Simulation summary

1. Na3Cl2Br (P-6m2), -3% biaxial strain in the (0001) plane: SevenNet-0 (machine-learned potential) average volume per atom 23.6 A^3/atom
2. ordered Hf0.5Zr0.5N (C2/m, #12), C2/m configuration, 50% heteroatomic pairs: PBE formation energy from the elements -1.76 eV atom⁻¹
3. molybdenum diphosphide (C2/m, #12), sheared by +3.38% between the [010] and [001] axes: optB88-vdW electronic DOS in a window of about ±0.2 eV centered on the Fermi energy 0.237 states/eV per atom
4. AlB3N4 (Imm2, #44), at a pressure of 3 GPa: LDA calculated min. direct gap 3.171 eV